HSE06 predicts that Al1 Na1 P2 S6 in Fdd2 has a calculated band gap of 3.7 eV.
r2SCAN predicts that Al1 Hf1 Pt1 in P-62c has an elongation of the equilibrium shape of 1, a flatness of the equilibrium shape of 1.12, a share of the equilibrium shape on its main form of face of 44 %, a mean surface energy of the equilibrium shape of 1.976 J/m², a formation energy of a 5 nm particle of -0.851 eV per atom and a sphericity of the equilibrium shape of 0.96.
r²SCAN+rVV10 predicts that La1 Rb1 Se2 in R-3m has a formation energy of -2.1 eV per atom.
HSE06 predicts that Cu2 Se2 Si1 Te2 Zn1 in C2 has a calculated band gap of 1.4 eV.
r2SCAN predicts that Ba4 Cu40 N1 P16 in P1 (ISPIN = 1) has a density of 6.92 g/cm³, a cohesive energy of 3.90 eV/atom and a states at Fermi level of 0.25 per eV per atom.
r2SCAN predicts that In1 N2 Zr3 in P6_3/mmc has a density of 7.39 g/cm³, an energy above competing phases of 26 meV/atom, a cohesive energy of 6.28 eV/atom and a states at Fermi level of 0.48 per eV per atom.
rev-vdW-DF2 gives TaTe2 in P-6m2 a formation energy of -0.3 eV per atom.
r2SCAN gives a neutral N vacancy in Ti3AlN in Pm-3m (N-rich) a formation energy of 3.7 eV.
RPBE predicts that the (201) surface of Pd5In3 in Pbam (slab: large) has an adsorption energy of H by RPBE of -0.35 eV, an adsorption energy of S by RPBE of -0.779 eV and an adsorption energy of H less that of S by RPBE of 0.43 eV.
r²SCAN+rVV10 predicts that Be2 Cu1 Ga1 Te4 in I-42m has a density of 5.58 g/cm³, an energy above competing phases of 18 meV/atom and a cohesive energy of 3.49 eV/atom.
r2SCAN gives the (031) surface of ZrFeCo in Imma a work function of 3.8 eV.
the study of a defect (r²SCAN, against HSE06's band edges, with one trapped carrier's self-interaction removed) predicts that an Au substitutional on Zn in Hg1 S4 Zn3 in Pmn2_1 has a defect's formation energy in mid-gap, under the growth that favours it of 1.13 eV.